Calculated properties

LaPd2As2 (space group I4/mmm) was studied in r²SCAN (remark: without LO-TO splitting), where its top zone-centre optical mode equals 229 1/cm.